formula; system; method; remark; result
tetragonal P42/nmc ZrO2 with Fe substituting 18.8% of the cation sites and charge-compensating vacancies on 4.69% of the O sites; fully relaxed Zr26Fe6O61 supercell, one special quasi-random structure; r²SCAN+rVV10; the tetragonal cell is distorted, and is tetragonal only on average; "theoretical density 5.796 g/cm³; effective frequency of the polar phonons 246 1/cm"
gaseous Mo(CO)2(PMe3)⁺; doublet, cation of: dicarbonyl(trimethylphosphine)molybdenum; ωB97M-V//ωB97X-D3(BJ); -; quartet–doublet electronic energy gap (EQ − ED) 0.30 eV
a-SiO2 with an OH site density of 4.1 sites/nm²; "MoCl5 adsorbed on a full inhibitor layer of 2,2,6,6-tetramethyl-3,5-heptanedione (enol) (bound by Hthd + OH* → C11H19O2* + H2O; 1.4 per nm²), less one molecule per cell,, supercell area of 1.45 nm²"; rev-vdW-DF2//r²SCAN+rVV10; "not checked against measurements; one patch of a glass that a learned potential made; the slab has a lower form"; molecular adsorption energy (negative if bound) -1.09 eV
beta-N4Si3; pair made of a P atom occupying a Si lattice site and a B atom occupying a Si lattice site (PSi–BSi), charge -1, spin 1/2, about C1 symmetry, nucleus: Si with 4 N at 1.75 to 1.79 Å, 2.52 Å from the atom with the most spin; HSE; "this charge is never the stable one; the isotropic part lacks core polarization"; "isotropic ²⁹Si hyperfine parameter A_iso -2.70 MHz; b(²⁹Si) (A∥ = a + 2b) -10.6 MHz"